Computed values

Crystal & Symmetry & Theory & Result \\
\hline
In$_4$Sn$_3$ & R$\bar{3}$m & r²SCAN & average partial charge on indium by Bader partitioning 0.13 e; average partial charge on tin by Bader partitioning -0.18 e \\
Sr2IrO5 & Pnma & r²SCAN & average partial charge on strontium by Bader partitioning 1.64 e; average partial charge on iridium by Bader partitioning 2.25 e; average partial charge on oxygen by Bader partitioning -1.11 e \\
HfRhZn$_3$ & P2$_1$/m & r²SCAN & average partial charge on hafnium by Bader partitioning 1.65 e; average partial charge on rhodium by Bader partitioning -1.15 e; average partial charge on zinc by Bader partitioning -0.17 e \\
RbAg5S3 & P-62c & r²SCAN & average partial charge on rubidium by Bader partitioning 0.82 e; average partial charge on silver by Bader partitioning 0.31 e; average partial charge on sulfur by Bader partitioning -0.79 e \\
Gd$_3$AlC & Pm$\bar{3}$m & r²SCAN & average partial charge on gadolinium by Bader partitioning 1.39 e; average partial charge on aluminum by Bader partitioning -2.02 e; average partial charge on carbon by Bader partitioning -2.14 e \\
Y$_2$PdSb$_2$ & P6$_3$mc & r2SCAN+rVV10 & average partial charge on yttrium by Bader partitioning 1.73 e; average partial charge on palladium by Bader partitioning -0.94 e; average partial charge on antimony by Bader partitioning -1.26 e \\
Ca$_4$LaGa$_5$ & P4/mmm & r²SCAN & average partial charge on calcium by Bader partitioning 1.30 e; average partial charge on lanthanum by Bader partitioning 1.17 e; average partial charge on gallium by Bader partitioning -1.28 e \\
KInCl2F2 & P4/mmm & r²SCAN & average partial charge on potassium by Bader partitioning 0.89 e; average partial charge on indium by Bader partitioning 2.09 e; average partial charge on chlorine by Bader partitioning -0.72 e; average partial charge on fluorine by Bader partitioning -0.78 e \\
Ga$_2$ZrI$_4$Br$_2$ & C2/m & r2SCAN+rVV10 & average partial charge on gallium by Bader partitioning 0.62 e; average partial charge on zirconium by Bader partitioning 2.10 e; average partial charge on iodine by Bader partitioning -0.52 e; average partial charge on bromine by Bader partitioning -0.64 e \\
Tl2TiGe3O9 & P63/m & r²SCAN & average partial charge on thallium by Bader partitioning 0.83 e; average partial charge on titanium by Bader partitioning 2.44 e; average partial charge on germanium by Bader partitioning 2.48 e; average partial charge on oxygen by Bader partitioning -1.28 e \\
Ta2Cr3Ge & R-3m & r²SCAN & average partial charge on tantalum by Bader partitioning 0.69 e; average partial charge on chromium by Bader partitioning -0.10 e; average partial charge on germanium by Bader partitioning -1.07 e \\
Ag$_2$SbTe & Amm2 & r²SCAN & average partial charge on silver by Bader partitioning 0.07 e; average partial charge on antimony by Bader partitioning 0.08 e; average partial charge on tellurium by Bader partitioning -0.21 e \\
AgIBr4 & C2/c & r2SCAN+rVV10 & average partial charge on silver by Bader partitioning 0.51 e; average partial charge on iodine by Bader partitioning 0.81 e; average partial charge on bromine by Bader partitioning -0.33 e \\
Na$_4$SbI & I4$_1$/amd & r2SCAN+rVV10 & average partial charge on sodium by Bader partitioning 0.81 e; average partial charge on antimony by Bader partitioning -2.25 e; average partial charge on iodine by Bader partitioning -0.98 e \\
TlBaAsS$_4$ & P2$_1$/m & r2SCAN+rVV10 & average partial charge on thallium by Bader partitioning 0.67 e; average partial charge on barium by Bader partitioning 1.51 e; average partial charge on arsenic by Bader partitioning 1.16 e; average partial charge on sulfur by Bader partitioning -0.84 e \\
Rb$_2$Se$_3$ & Cmc2$_1$ & r2SCAN+rVV10 & average partial charge on rubidium by Bader partitioning 0.79 e; average partial charge on selenium by Bader partitioning -0.53 e \\
K$_3$AuPb$_4$ & Pmmn & r²SCAN & average partial charge on potassium by Bader partitioning 0.77 e; average partial charge on gold by Bader partitioning -0.81 e; average partial charge on lead by Bader partitioning -0.38 e \\
Y6InSi2 & Immm & r²SCAN & average partial charge on yttrium by Bader partitioning 1.10 e; average partial charge on indium by Bader partitioning -2.51 e; average partial charge on silicon by Bader partitioning -2.05 e \\
Fe2IrSi & P4mm & r²SCAN & average partial charge on iron by Bader partitioning 0.20 e; average partial charge on iridium by Bader partitioning -1.19 e; average partial charge on silicon by Bader partitioning 0.78 e \\
C$_7$H$_5$Cl$_2$NO & Cc & r2SCAN+rVV10 & average partial charge on carbon by Bader partitioning 0.31 e; average partial charge on hydrogen by Bader partitioning 0.18 e; average partial charge on oxygen by Bader partitioning -1.24 e; average partial charge on nitrogen by Bader partitioning -1.37 e; average partial charge on chlorine by Bader partitioning -0.24 e \\
Ni2InGeO6 & P1 & r2SCAN+U & average partial charge on nickel by Bader partitioning 1.39 e; average partial charge on indium by Bader partitioning 1.99 e; average partial charge on germanium by Bader partitioning 2.51 e; average partial charge on oxygen by Bader partitioning -1.21 e \\
K2Li2HfS4 & C2/m & r²SCAN & average partial charge on potassium by Bader partitioning 0.82 e; average partial charge on lithium by Bader partitioning 0.87 e; average partial charge on hafnium by Bader partitioning 2.28 e; average partial charge on sulfur by Bader partitioning -1.41 e \\
CsRb$_2$Sb$_2$Cl$_9$ & P$\bar{3}$m1 & r2SCAN+rVV10 & average partial charge on cesium by Bader partitioning 0.89 e; average partial charge on rubidium by Bader partitioning 0.90 e; average partial charge on antimony by Bader partitioning 1.67 e; average partial charge on chlorine by Bader partitioning -0.67 e \\
CsNaMnCl$_6$ & P312 & r2SCAN+U+rVV10 & average partial charge on cesium by Bader partitioning 0.90 e; average partial charge on sodium by Bader partitioning 0.88 e; average partial charge on manganese by Bader partitioning 1.68 e; average partial charge on chlorine by Bader partitioning -0.58 e \\